First-principles data

HgF in I4/mmm by HSE06+D3 (remark: doubtful: two programs disagree under rVV10) => calculated band gap 2.50 eV
LiBiO2 in C2/c by MS-B86bl => calculated band gap 1.50 eV